According to AM05, the (010) facet of N2 Te3 Y4 (space group C2/m, No. 12) (film 8.1 angstroms in thickness) (remark: doubtful: it includes the strain energy of another functional's geometry) has a γ_surf of 0.83 J/m2.
According to LDA, the (110) surface of Pt3Ni (space group Pmmm) (4.4 Å film) (remark: doubtful: it includes the strain energy of another functional's geometry) has a γ_surf of 2.39 J/m2.
At the MACE-MPA-0 (machine-learned potential) level, the (11-20) facet of Al6 Ni3 Pt1 (space group P3m1, No. 156) (film 8.1 angstroms in thickness) shows a γ_surf of 1.48 J/m2.
According to r2SCAN, the (010) facet of I3 Tl1 (space group Pnma, No. 62) (film 6.2 angstroms in thickness) has a γ_surf of 0.06 J/m2.